DFT results

compound  symmetry  system  method  result
SiSn  P63mc  -1% biaxial strain in the (0001) plane  hybrid DFT (HSE06)  cell parameter a 4.203 angstrom; c lattice constant 20.91 angstrom; calculated density 4.572 g/cm³; average nearest-neighbor distance ⟨d_NN⟩ 2.583 angstrom; minimum first-shell coordination distance d_min of Sn 2.583 angstrom; maximum first-shell bond length around tin 2.610 angstrom
AuAsO2  P21/m  -0.8% biaxial strain in the (001) plane  DFT-PBEsol  cell parameter a 6.069 angstrom; unit cell dimension b 3.036 angstrom; c lattice constant 6.673 angstrom; calculated density 8.776 g/cm³; average nearest-neighbor distance ⟨d_NN⟩ 1.916 angstrom; minimum first-shell coordination distance d_min of Au 2.043 angstrom
Pd3Ag  R-3m  -  DFT (r2SCAN)  cell parameter a 5.583 angstrom; c lattice constant 6.859 angstrom; calculated density 11.49 g/cm³; average nearest-neighbor distance ⟨d_NN⟩ 2.791 angstrom; mean nearest-neighbour (NN) distance of silver for a coordination number of 12 2.794 angstrom
CaMgAu2Al  F222  -  DFT (r2SCAN)  cell parameter a 5.963 angstrom; unit cell dimension b 5.965 angstrom; c lattice constant 11.90 angstrom; calculated density 7.618 g/cm³; average nearest-neighbor distance ⟨d_NN⟩ 2.771 angstrom; mean nearest-neighbour (NN) distance of aluminum for a coordination number of 8 2.812 angstrom